* adlayer of NH$_{2}$ on the Si-terminated (110) surface of Mo$_{3}$Si, 1.35 nm² cell: rev-vdW-DF2 (remark: not checked against measurements; the surface itself rearranges) ΔE$_{f}$ per adsorbate at 11.8 nm^-2 vs. NH$_{3}$(g) and H$_{2}$(g), mean -0.37 eV, ΔE$_{f}$ per adsorbate at 14.8 nm^-2 vs. NH$_{3}$(g) and H$_{2}$(g), mean -0.11 eV
* IrAl (space group Pm-3m), free-standing 0.78 nm thick (111) film, 9 atomic layers, both faces Al-terminated, 300 K, current along [1-21]: RPBE on rescaled r²SCAN geometries (remark: not checked against measurements) ballistic conductance per unit width at E − E$_{F}$ = -0.2 eV 6.66 G₀/nm, ballistic conductance per unit width at E − E$_{F}$ = -0.1 eV 6.32 G₀/nm, ballistic conductance per unit width at E − E$_{F}$ = +0.1 eV 5.72 G₀/nm, ballistic conductance per unit width at E − E$_{F}$ = +0.2 eV 5.86 G₀/nm
* amorphous Al3O3N, reaction Al-O + H2O → Al-OH + H-O of one molecule with one Al-O bond, mean over 3 typical bonds: PBE0-D3(BJ) on r²SCAN+rVV10 geometries (remark: the same calculation in r2SCAN+rVV10 missed its lab check on reaction energies; a learned potential made the glass; the search is unsure in glasses with a metal; many such bonds gave no path; at some sites the attacked bond doesn't fully break; at some sites it includes a lasting rearrangement of the glass) energy of the product minus that of the free molecule plus the empty glass 0.77 eV
* hexagonal ordered Mg$_{0.625}$Hg$_{0.375}$ (space group P6$_{3}$/mcm, hexagonal), r2SCAN structure: DFT-HSE06 average Fermi velocity 10.7 ×10⁵ m/s
* CaSi (space group Cmcm): DFT-r2SCAN (remark: not checked against measurements; uses lower magnetic states in which it wasn't relaxed) unbound Schottky defect formation energy per f.u. 2.81 eV, antisite defect pair formation energy in the dilute limit, without binding energy 5.74 eV, E$_{f}$(V_Ca + Ca_i) at infinite separation 5.26 eV, E$_{f}$(V_Si + Si_i) at infinite separation 3.97 eV
* amorphous InGaZnO$_{4}$ (a-InGaZnO$_{4}$), In atom (bonded to 4 O; to 5 O without the defect; 2.45 Å from the defect) at an O vacancy holding one H (charge -1; as H on metal; the missing O was bonded to 3 In and 1 Zn; nearest metals In at 2.1 Å, Zn at 2.3 Å, In at 2.5 Å, In at 2.8 Å and Ga at 3.0 Å): LAK on r²SCAN geometries (remark: such values missed their lab check, which had only other elements; a learned potential made the glass; it may ionize in a larger cell; metals trap two of the electrons, and in HSE06 such forms are almost never as stable as charge +1; includes a lasting rearrangement of the glass) ¹¹⁵In nuclear quadrupole coupling constant (C_Q) -248 MHz
* Au adatom on free-standing O-doped 1H-TaS$_{2}$ monolayer (one upper-face S replaced by O), where it lands from below: rev-vdW-DF2 (remark: the same calculation in r2SCAN+rVV10 missed its lab check) atom height above the monolayer mid-plane -2.96 Å
* Zn/Nb co-substituted wurtzite GaN with cation-site fractions of 4.17% Zn and 2.08% Nb, stress-free, one quasi-random Ga45Zn2NbN48 cell: DFT (LDA) (remark: not checked against measurements) lattice constant a 3.162 Å, c lattice parameter 5.148 Å
* cubic Mo (space group Im$\bar{3}$m, cubic), substitutional tungsten (WMo): optB86b-vdW on r²SCAN geometries (remark: not checked against measurements) heat of solution of W from bulk tungsten -0.01 eV
* clean TiSi$_{2}$(001) with the C54 structure, reaction C3H9Si* + H2O → C3H10OSi + H* at a full inhibitor layer of (dimethylamino)trimethylsilane (bound by SiMe3(NMe2) → SiC3H9* + C2H6N*; 1.3 per nm²), 1.57 nm² cell, gas at 10 Pa: transition-state theory on rev-vdW-DF2//r²SCAN+rVV10 (remark: r2SCAN+rVV10 missed its lab check on layers' densities and losses; a higher saddle may lie on the way; the slab has a lower form) activation energy for reaction out of the adsorbed state from the Arrhenius equation at 250 °C 0.35 eV, log10[k(250 °C)/s⁻¹] for the adsorbed precursor state reacting 8.5, log10 of the reactive sticking coefficient at 250 °C -1.9
* amorphous InGaZnO_x (In/Ga/Zn molar ratio 3/1/2), O atom (bonded to 3 In; 3.53 Å from the defect) at interstitial H (charge -1; as H on metal; nearest metals Zn at 1.7 Å, Zn at 1.7 Å, In at 3.0 Å, In at 3.2 Å and Ga at 3.3 Å): LAK on r²SCAN geometries (remark: such values missed their lab check; a learned potential made the glass; the structure isn't a minimum in HSE06; usually not the lowest form at this charge; includes a lasting rearrangement of the glass) oxygen-17 quadrupolar coupling C_Q 5.52 MHz
* ZrOsGe (space group P-62m), r2SCAN structure: PBEsol + Boltzmann transport with a constant mean free path (remark: the same calculation in r2SCAN missed its lab check; so anisotropic that a polycrystal's value can lie far from the mean) Hall carrier density at 295 K from the absolute value of the average Hall coefficient 0.911 ×10²² cm⁻³, Hall mobility μ$_{H}$ at 295 K per nanometer of mean free path 4.41 cm²/(V s)